Calculated properties

SevenNet-0+D3(BJ) (machine-learned potential) predicts that a free-standing 2D crystal of InGaSe<sub>2</sub> (indium gallium selenide) (two layers, turned 180°, Se over a hollow) has an interlayer binding energy E<sub>b</sub> of the two sheets of 0.290 J/m².